N1 Sc1 Sn1 Ti1 (space group P-3m1)
functional: SCAN+rVV10
ΔHf: -1.36 eV per atom